First-principles data

When Rh(CH₂CHCH₂)₂* → Rh(CH₂CHCH₂)* + CH₂CHCH₂* on Rh(100) is calculated with rev-vdW-DF2, the Rh–C distance in the transition state, breaking bond is 3.08 Å, the transition-state imaginary-mode wavenumber with immobile slab atoms, sign dropped is 156 cm^-1, the net atomic Bader charges summed over the adsorbate in the transition state is -0.29 e and the ZPE difference between transition state and initial state is -0.03 eV.